Calculated properties

crystal	space group	system	theory	remark	surface energy (at mid-range chemical potentials) [J m-2]
TiSi2 (titanium disilicide)	Fddd	(010)-oriented surface, outer planes as cut: Si/Si/Ti/Si at depths of 0.0/0.6/1.4/2.1 Å, axes: 4.8 × 8.3 × 8.5 Å	RPBE//rev-vdW-DF2	not checked against measurements	1.8